Calculations on MgO8Rh3Zn2 (R-3m) with DFT-r2SCAN yield a bulk modulus B of 186 GPa.

Calculations on Ag2BaSbTe4 (I222) with r2SCAN+rVV10 yield a density of electronic states at ε_F of 0.51 per eV per atom.

With DFT-r2SCAN, we obtain for double perovskite GdO6SbSr2 a m*_DOS (electrons) of 0.47 mₑ, an effective density of states in the conduction band at 300 K of 8e+18 cm⁻³, a CB1–CB2 separation within the CBM spin channel of 0.12 eV, a hole effective mass of 2.6 mₑ, a density of states effective mass of holes of 5.7 mₑ and an effective density of states for holes at T = 300 K of 3.4e+20 cm⁻³.

With DFT-r2SCAN, we obtain for Be2Ni3Si2 (R3m) a Drude plasma energy ħΩ_p of 5.81 eV, a root-mean-square Fermi velocity of 6.65 ×10⁵ m/s, a resistivity–mean free path product (ρλ) of 10.7 ×10⁻¹⁶ Ω m², an ω_p,min of 4.76 eV, a max. plasma freq. of 6.27 eV and an electrical resistivity times electron mean free path (ρ·λ) for transport along the best axis of 9.27 ×10⁻¹⁶ Ω m².

With DFT-r2SCAN, we obtain for ErMgS4Y (Imma) a VB1–VB2 splitting of 0.00 eV.

Calculations on Sc5Ni2Pt (I4/mcm) with DFT-r2SCAN yield a ρλ along the worst axis of 27.9 ×10⁻¹⁶ Ω m².

Calculations on Cs2I6NaNb (Fm-3m) with DFT-HSE06 yield a computed energy band gap of 1.42 eV.

With r2SCAN shifted to the HSE06 gap, we obtain for BaF6Sn (R-3m) a n_∞ of 1.50, an ε_inf of 2.24, a refractive index at 589 nm of 1.50, an optical birefringence (λ → ∞) of 0.023, a double refraction for 589 nm light of 0.024 and a V-number of 91.

Calculations on Ca4FeMg3O24Si8 (P1) with r2SCAN+U yield an elastic stiffness C24 of -14.9 GPa, an elastic stiffness C25 of -1.8 GPa, an elastic stiffness C26 of 8.9 GPa, an elastic stiffness C34 of -9.9 GPa, an elastic stiffness C35 of -10.5 GPa and an elastic stiffness C36 of 3.2 GPa.

Calculations on F6Fr2NaYb (Fm-3m) with DFT-r2SCAN yield an Yb 5d electron count per atom (filled states) of 1.1, a mean energy of the filled ytterbium 5d states measured from the valence band edge of -3.70 eV, an Yb 4f electron count per atom (filled states) of 13, a mean energy of the filled ytterbium 4f states measured from the valence band edge of -1.09 eV, a F 2p electron count per atom (filled states) of 5.7 and a mean energy of the filled fluorine 2p states measured from the valence band edge of -2.63 eV.

With DFT-r2SCAN, we obtain for Al4Au3Si2Y2 (Cmmm) an E_f of -0.73 eV per atom.

Calculations on Co2YZr2 (I4/mmm) with DFT-r2SCAN yield a mean imaginary dielectric constant ε₂ due to interband transitions at wavelengths of 800 to 2500 nm of 30.

Calculations on EuSe3Sr2 (P-3m1) with r2SCAN+rVV10 yield a density of electronic states at ε_F of 0.12 per eV per atom.

Calculations on AsNbZr (Pmmn) with DFT-r2SCAN yield a ρλ along the worst axis of 19.5 ×10⁻¹⁶ Ω m².

With DFT-r2SCAN, we obtain for BCaFe2Si2 (P4/mmm) an optical dielectric constant (real part, 633 nm) of 4.9 and an imaginary dielectric function ε_2(633 nm) of 12.

With DFT-r2SCAN, we obtain for AuGe5Y8 (I-4) a mean atoms-in-molecules (AIM) charge on Y of 1.61 e, a mean atoms-in-molecules (AIM) charge on Au of -2.08 e and a mean atoms-in-molecules (AIM) charge on Ge of -2.16 e.